First-principles data

r²SCAN ΔSCF run on amorphous In-Zn oxide (In:Zn = 2:1), In atom (with a share of the trapped electrons; neighbours O at 2.14, 2.23 and 2.45 Å; H at 1.97 Å; nearest metal In at 3.24 Å; 1.52 Å from the defect) at an O vacancy with one H 3.1 Å away (charge -1; as H on metal; the missing O was bonded to 3 In; the metals nearest to the vacant site are In at 1.5 Å, In at 2.1 Å, In at 2.4 Å, Zn at 2.4 Å and In at 3.6 Å) (remark: not checked against measurements; a learned potential made the glass; it may ionize in a larger cell; metals trap two of the electrons, and in HSE06 such forms are almost never as stable as charge +1; includes a lasting rearrangement of the glass; without the cell's charged background, about 0.2 eV higher per unit of positive charge) finished: core-level In 3d binding-energy shift (relative to its element's mean in the defect-free film) = -0.28 eV
LAK ΔSCF on r²SCAN geometries run on glassy In2O3, In atom (neighbours O at 2.09, 2.23, 2.24, 2.34 and 2.58 Å; H at 1.83 Å; nearest metal In at 3.19 Å; 1.83 Å from the defect) at an O vacancy with one H 3.3 Å away (charge -1; as H on metal; the missing O was bonded to 3 In; the metals nearest to the vacant site are In at 1.4 Å, In at 1.9 Å, In at 2.3 Å, In at 3.1 Å and In at 3.8 Å) (remark: not checked against measurements; a learned potential made the glass; metals trap two of the electrons, and in HSE06 such forms are almost never as stable as charge +1; without the cell's charged background, about 0.2 eV higher per unit of positive charge) finished: core-level In 3d binding-energy shift (relative to its element's mean in the defect-free film) = 0.17 eV